Within r2SCAN, an In atom (bonded to 4 O; 3.56 Å from the defect) at an O vacancy holding one H (charge -1; as H on metal; the missing O was bonded to 3 In and 1 Ga; nearest metals In at 1.7 Å, Ga at 2.2 Å, In at 2.2 Å, Ga at 2.5 Å and Ga at 3.5 Å) in amorphous In-Ga oxide (In:Ga = 2:1) (remark: such values missed their lab check, which had only other elements; a learned potential made the glass; metals trap two of the electrons, and in HSE06 such forms are almost never as stable as charge +1) is found to have a ¹¹⁵In quadrupolar coupling constant C_Q of 93 MHz and an EFG asymmetry parameter η of 0.87.
Within r2SCAN, an In atom (bonded to 5 O and 1 H; to 6 O without the defect; 2.14 Å from the defect) at an O vacancy holding one H (charge +1; as H on metal; the missing O was bonded to 3 In and 1 Zn; nearest metals Zn at 2.0 Å, In at 2.2 Å, In at 2.2 Å, In at 2.7 Å and Zn at 3.3 Å) in amorphous In-Zn oxide (In:Zn = 1:1) (remark: such values missed their lab check, which had only other elements; a learned potential made the glass) is found to have a ¹¹⁵In quadrupolar coupling constant C_Q of -97 MHz and an EFG asymmetry parameter η of 0.85.
An In atom (bonded to 5 O; 3.90 Å from the defect) at an O vacancy holding one H (charge +1; as H on metal; the missing O was bonded to 2 In and 1 Zn; nearest metals In at 2.1 Å, In at 2.1 Å, Zn at 2.2 Å, In at 3.2 Å and Zn at 3.2 Å) in amorphous mixed oxide of indium, gallium and zinc in the atomic proportions 5:1:3 was studied in LAK on r²SCAN geometries (remark: such values missed their lab check, which had only other elements; a learned potential made the glass), where its ¹¹⁵In quadrupolar coupling constant C_Q equals 174 MHz.
Within HSE06 on r²SCAN geometries, an In atom (neighbours O at 2.13, 2.13, 2.14 and 2.16 Å; H at 1.78 Å; nearest metal Zn at 2.99 Å; 1.78 Å from the defect) at an O vacancy holding two H (charge 0; as two H on metals; the missing O was bonded to 1 In, 1 Ga and 1 Zn; nearest metals Ga at 1.9 Å, Zn at 2.3 Å, In at 2.5 Å, Ga at 2.8 Å and Ga at 3.1 Å) in non-crystalline InGaZnO4 (remark: such values missed their lab check, which had only other elements; a learned potential made the glass; includes a lasting rearrangement of the glass) is found to have a ¹¹⁵In quadrupolar coupling constant C_Q of 284 MHz and an EFG asymmetry parameter η of 0.69.
An In atom (bonded to 6 O; 2.65 Å from the defect) at an O vacancy holding two H (charge +2; as one H on metal and a hydroxyl; the missing O was bonded to 4 In; nearest metals In at 2.1 Å, In at 2.2 Å, In at 2.3 Å, In at 2.3 Å and In at 3.4 Å) in amorphous In-Ga-Zn oxide (In:Ga:Zn = 10:1:1) was studied in r2SCAN (remark: such values missed their lab check, which had only other elements; a learned potential made the glass), where its ¹¹⁵In quadrupolar coupling constant C_Q equals 195 MHz and its EFG asymmetry parameter η equals 0.15.
An In atom (bonded to 6 O at 2.03 to 2.26 Å) in non-crystalline In2O3 (defect-free, quenched sample 1) was studied in r2SCAN (remark: such values missed their lab check, which had only other elements; a learned potential made the glass; the sign means little, as η is near 1), where its ¹¹⁵In quadrupolar coupling constant C_Q equals 182 MHz and its EFG asymmetry parameter η equals 0.92.
Within r2SCAN, an In atom (bonded to 5 O; 3.87 Å from the defect) at an O vacancy holding two H (charge +2; as one H on metal and a hydroxyl; the missing O was bonded to 3 Ga; nearest metals Ga at 1.8 Å, Ga at 2.4 Å, Ga at 2.8 Å, Ga at 2.9 Å and Ga at 3.1 Å) in amorphous mixed oxide of indium, gallium and zinc in the atomic proportions 1:4:1 (remark: such values missed their lab check, which had only other elements; a learned potential made the glass) is found to have a ¹¹⁵In quadrupolar coupling constant C_Q of -290 MHz and an EFG asymmetry parameter η of 0.56.
Within r2SCAN, an In atom (with a share of the trapped electrons; neighbours O at 2.18, 2.22, 2.28 and 2.28 Å; nearest metal Zn at 2.94 Å; 2.71 Å from the defect) at interstitial H (charge -1; as a hydroxyl; nearest metals Zn at 2.4 Å, Zn at 2.4 Å, Zn at 2.6 Å, Zn at 2.7 Å and In at 2.7 Å) in amorphous mixed oxide of indium, gallium and zinc in the atomic proportions 1:3:6 (remark: such values missed their lab check, which had only other elements; a learned potential made the glass; it may ionize in a larger cell; metals trap two of the electrons, and in HSE06 such forms are almost never as stable as charge +1) is found to have a ¹¹⁵In quadrupolar coupling constant C_Q of -223 MHz and an EFG asymmetry parameter η of 0.18.
An In atom (bonded to 6 O at 2.13 to 2.33 Å) in amorphous mixed oxide of indium, gallium and zinc in the atomic proportions 3:1:2 (defect-free, quenched sample 1) was studied in r2SCAN (remark: such values missed their lab check, which had only other elements; a learned potential made the glass), where its ¹¹⁵In quadrupolar coupling constant C_Q equals -193 MHz and its EFG asymmetry parameter η equals 0.14.
Within HSE06 on r²SCAN geometries, an In atom (bonded to 6 O at 2.11 to 2.32 Å) in amorphous In-Ga-Zn oxide (In:Ga:Zn = 3:1:1) (defect-free, quenched sample 3) (remark: such values missed their lab check, which had only other elements; a learned potential made the glass) is found to have a ¹¹⁵In quadrupolar coupling constant C_Q of 89 MHz.
An In atom (bonded to 6 O at 2.09 to 2.57 Å) in amorphous In-Zn oxide (In:Zn = 2:1) (defect-free, quenched sample 2) was studied in LAK on r²SCAN geometries (remark: such values missed their lab check, which had only other elements; a learned potential made the glass), where its ¹¹⁵In quadrupolar coupling constant C_Q equals -184 MHz.
Within LAK on r²SCAN geometries, an In atom (bonded to 5 O at 2.07 to 2.20 Å) in amorphous In-Ga-Zn oxide (In:Ga:Zn = 5:1:6) (defect-free, quenched sample 1) (remark: such values missed their lab check, which had only other elements; a learned potential made the glass) is found to have a ¹¹⁵In quadrupolar coupling constant C_Q of 176 MHz.
Within LAK on r²SCAN geometries, an In atom (bonded to 6 O at 2.07 to 2.59 Å) in amorphous mixed oxide of indium, gallium and zinc in the atomic proportions 2:2:1 (defect-free, quenched sample 2) (remark: such values missed their lab check, which had only other elements; a learned potential made the glass) is found to have a ¹¹⁵In quadrupolar coupling constant C_Q of 248 MHz.
Within HSE06 on r²SCAN geometries, an In atom (bonded to 4 O; to 5 O without the defect; 3.18 Å from the defect) at an O vacancy holding two H (charge +2; as one H on metal and a hydroxyl; the missing O was bonded to 1 In and 3 Ga; nearest metals Ga at 1.9 Å, Ga at 2.2 Å, Ga at 2.3 Å, In at 2.5 Å and Ga at 3.6 Å) in a-In-Ga-O (cation ratio In:Ga = 1:5) (remark: such values missed their lab check, which had only other elements; a learned potential made the glass) is found to have a ¹¹⁵In quadrupolar coupling constant C_Q of 165 MHz.
Within HSE06 on r²SCAN geometries, an In atom (bonded to 6 O; 2.53 Å from the defect) at interstitial H (charge +1; as a hydroxyl; nearest metals Ga at 2.4 Å, Ga at 2.5 Å, In at 2.5 Å, In at 2.6 Å and Ga at 3.1 Å) in amorphous In-Ga oxide (In:Ga = 1:1) (remark: such values missed their lab check, which had only other elements; a learned potential made the glass) is found to have a ¹¹⁵In quadrupolar coupling constant C_Q of -109 MHz.
Within LAK on r²SCAN geometries, an In atom (bonded to 5 O at 2.07 to 2.18 Å) in amorphous mixed oxide of indium, gallium and zinc in the atomic proportions 2:1:1 (defect-free, quenched sample 2) (remark: such values missed their lab check, which had only other elements; a learned potential made the glass) is found to have a ¹¹⁵In quadrupolar coupling constant C_Q of 134 MHz.
Within LAK on r²SCAN geometries, an In atom (bonded to 6 O at 2.13 to 2.60 Å) in amorphous In-Ga oxide (In:Ga = 3:1) (defect-free, quenched sample 2) (remark: such values missed their lab check, which had only other elements; a learned potential made the glass) is found to have a ¹¹⁵In quadrupolar coupling constant C_Q of 258 MHz.